Q: What does DFT-PBE give for TiVGe<sub>2</sub> (titanium vanadium germanide) (Pmmm)?
A: The density of states within about 0.2 eV of the Fermi level is 0.745 states/eV per atom and the mean Fermi velocity is 3.635 10⁵ m/s.

Q: What does DFT-r2SCAN give for WC-type molybdenum mononitride (P-6m2) (-1.5% biaxial strain in the (0001) plane)?
A: The density of states within about 0.2 eV of the Fermi level is 0.514 states/eV per atom and the mean Fermi velocity is 6.700 10⁵ m/s.

Q: What does DFT (LDA) give for SiC (silicon carbide) (P6<sub>3</sub>/mmc)?
A: The density of states within about 0.2 eV of the Fermi level is 0.112 states/eV per atom and the energy relative to the R3m structure is 725.1 meV/atom.

Task: estimate the DFT-PBE result for ReSTe (R3m) (at 2 GPa).
Answer: density of states within about 0.2 eV of the Fermi level 0.726 states/eV per atom and mean Fermi velocity 3.329 10⁵ m/s